Simulation summary

According to HSE06 (relaxed in HSE06), amorphous indium silicon oxide (In:Si = 14:1 in atomic ratio) with interstitial hydrogen (EF at CBM, ½H₂ as reference state, 152-atom structure no. 4) (remark: a learned potential made the glass; the activation energy is too high, to judge by measurements on In-Ga-Zn oxides) has an E_f + Em (lowest formation energy, long-range migration barrier), q = +1 of -0.22 eV.

According to HISS, a-In-Hf-Zn-O (In:Hf:Zn = 3:1:2) containing an H_i defect (EF at CBM, ½H₂ as reference state, 145-atom structure no. 3) (remark: a learned potential made the glass; the activation energy is too high, to judge by measurements on In-Ga-Zn oxides) has an E_f + Em (lowest formation energy, long-range migration barrier), q = +1 of 0.73 eV.

At the HSE06 (relaxed in HSE06) level, interstitial H in amorphous In-Ti oxide (In:Ti = 5:1) (155-atom sample no. 2, Fermi level at the conduction band minimum, against ½H2) (remark: a learned potential made the glass; the activation energy is too high, to judge by measurements on In-Ga-Zn oxides) shows an E_f + Em (lowest formation energy, long-range migration barrier), q = +1 of 0.26 eV.

According to r2SCAN, a-In-Al-Zn-O (In:Al:Zn = 3:1:2) containing an H_i defect (EF at CBM, ½H₂ as reference state, 154-atom structure no. 4) (remark: a learned potential made the glass; the activation energy is too high, to judge by measurements on In-Ga-Zn oxides) has an E_f + Em (lowest formation energy, long-range migration barrier), q = +1 of 0.08 eV.

At the HSE06 level, amorphous indium silicon oxide (In:Si = 5:1 in atomic ratio) with interstitial hydrogen (EF at CBM, ½H₂ as reference state, 155-atom structure no. 2) (remark: a learned potential made the glass; the activation energy is too high, to judge by measurements on In-Ga-Zn oxides) shows an E_f + Em (lowest formation energy, long-range migration barrier), q = +1 of -0.18 eV.

At the r2SCAN level, interstitial H in amorphous In2O3 (in cells of 150 atoms) (EF at CBM, ½H₂ as reference state, 150-atom structure no. 4) (remark: a learned potential made the glass; the activation energy is too high, to judge by measurements on In-Ga-Zn oxides) shows an E_f + Em (lowest formation energy, long-range migration barrier), q = +1 of -0.48 eV.

At the HSE06 (relaxed in HSE06) level, interstitial H in amorphous Sn-Zn oxide (Sn:Zn = 1:1) (155-atom sample no. 3, Fermi level at the conduction band minimum, against ½H2) (remark: a learned potential made the glass; the activation energy is too high, to judge by measurements on In-Ga-Zn oxides) shows an E_f + Em (lowest formation energy, long-range migration barrier), q = +1 of 0.06 eV.

At the r2SCAN level, a-In-Ga-Zn-O (In:Ga:Zn = 1:1:2) containing an H_i defect (EF at CBM, ½H₂ as reference state, 162-atom structure no. 1) (remark: a learned potential made the glass; the activation energy is too high, to judge by measurements) shows an E_f + Em (lowest formation energy, long-range migration barrier), q = +1 of 0.04 eV.

According to HSE06, interstitial H in amorphous In-Zn oxide (In:Zn = 1:1) (162-atom sample no. 7, Fermi level at the conduction band minimum, against ½H2) (remark: a learned potential made the glass; the activation energy is too high, to judge by measurements) has an E_f + Em (lowest formation energy, long-range migration barrier), q = +1 of -0.28 eV.

According to r2SCAN, interstitial H in amorphous In-Ga-Zn oxide (In:Ga:Zn = 4:2:3) (168-atom sample no. 1, Fermi level at the conduction band minimum, against ½H2) (remark: a learned potential made the glass; the activation energy is too high, to judge by measurements) has an E_f + Em (lowest formation energy, long-range migration barrier), q = +1 of 0.07 eV.

According to HSE06, amorphous indium zinc oxide (In:Zn = 5:1 in atomic ratio) with interstitial hydrogen (EF at CBM, ½H₂ as reference state, 174-atom structure no. 5) (remark: a learned potential made the glass; the activation energy is too high, to judge by measurements) has an E_f + Em (lowest formation energy, long-range migration barrier), q = +1 of -0.30 eV.

At the HSE06 (relaxed in HSE06) level, interstitial H in amorphous In-Ga oxide (In:Ga = 1:2) (mean over samples, Fermi level at the conduction band minimum, against ½H2) (remark: a learned potential made the glass; the activation energy is too high, to judge by measurements) shows an E_f + Em (lowest formation energy, long-range migration barrier), q = +1 of 0.52 eV.

At the r2SCAN level, interstitial H in amorphous InGaZnO4 (168-atom sample no. 5, Fermi level at the conduction band minimum, against ½H2) (remark: a learned potential made the glass; the activation energy is too high, to judge by measurements) shows an E_f + Em (lowest formation energy, long-range migration barrier), q = +1 of 0.01 eV.

At the DD-PBE0 level, a-In-Sn-Zn-O (In:Sn:Zn = 4:1:1) containing an H_i defect (EF at CBM, ½H₂ as reference state, 150-atom structure no. 6) (remark: a learned potential made the glass; the activation energy is too high, to judge by measurements on In-Ga-Zn oxides) shows an E_f + Em (lowest formation energy, long-range migration barrier), q = +1 of 0.26 eV.

At the HSE06 (relaxed in HSE06) level, amorphous indium tungsten oxide (In:W = 14:1 in atomic ratio) with interstitial hydrogen (EF at CBM, ½H₂ as reference state, 156-atom structure no. 4) (remark: a learned potential made the glass; the activation energy is too high, to judge by measurements on In-Ga-Zn oxides) shows an E_f + Em (lowest formation energy, long-range migration barrier), q = +1 of -0.29 eV.

At the HISS level, a-In-Ga-Zn-O (In:Ga:Zn = 1:3:2) containing an H_i defect (EF at CBM, ½H₂ as reference state, 168-atom structure no. 4) (remark: a learned potential made the glass; the activation energy is too high, to judge by measurements) shows an E_f + Em (lowest formation energy, long-range migration barrier), q = +1 of 1.04 eV.